Within GGA-PBEsol, a neutral Sb vacancy in a sheet of BSb (32-atom cell, B-rich) (remark: doubtful) is found to have a defect formation energy of 2.71 eV.
The neutral Va_Al defect (site 2 of 3) in rhombohedral ordered Ga0.5Al1.5O3 (space group R3) (supercell size: 40 atoms, reference: pure elements) was studied in MACE-MPA-0 (machine-learned potential), where its defect formation energy equals 11.88 eV.